Calculated properties

According to r²SCAN, BiAuLi2 (P63/mmc) has a density of 8.02 g/cm³, an energy above competing phases of 63 meV/atom, a cohesive energy of 2.65 eV/atom and a states at Fermi level of 0.06 per eV per atom.
According to r²SCAN, In15Nb2S3 (P-6m2) has a volume of 24.2 Å³/atom.